DFT results

When a bilayer of GaSe-type GaInS2 (S-In-Ga-S from the bottom) on ZrS2 in AbC BaaB stacking (sites lettered from the bottom, anions in capitals, strained to a common lattice) is calculated with optB86b-vdW (remark: not checked against measurements), the energy relative to AbC AccA stacking is 13.62 meV per unit cell, the van der Waals gap (distance between facing atomic planes) is 3.041 Å, the ΔV (top vacuum − bottom vacuum) is 346.5 mV, the ω<sub>shear</sub> (rigid layers) is 13.5 cm-1 and the out-of-plane rigid-layer mode frequency is 32.8 cm-1.
When a bilayer of GaSe-type Ga2SeTe (Te-Ga-Ga-Se from the bottom) on SnSe2 midway between AbC AccA and AbC BaaB stacking (anion positions in capital letters, lowest plane first, strained to remove the lattice mismatch) is calculated with HSE06-D3(BJ) on r2SCAN+rVV10 geometries (remark: not checked against measurements; sensitive to the layer spacing, which this method didn't relax), the energy relative to AbC AccA stacking is 40.09 meV per unit cell.
When a bilayer of GaSe-type GaInS2 (S-Ga-In-S from the bottom) on SnS2 in AbC BaaB stacking (anion positions in capital letters, lowest plane first, strained to remove the lattice mismatch) is calculated with HSE06-D3(BJ) on r2SCAN+rVV10 geometries (remark: not checked against measurements; sensitive to the layer spacing, which this method didn't relax), the energy relative to AbC AccA stacking is 2.15 meV per unit cell.
We ran DFT (LDA) on a bilayer of GaSe-type Ga2SeTe (Te-Ga-Ga-Se from the bottom) on ZrSe2 in AbC CbbC stacking (anion positions in capital letters, lowest plane first, strained to remove the lattice mismatch) (remark: not checked against measurements; rough, as the gap is nearly or fully closed) and found that its energy relative to AbC AccA stacking is 88.32 meV per unit cell, its van der Waals gap (distance between facing atomic planes) is 3.722 Å and its ΔV (top vacuum − bottom vacuum) is 197.8 mV.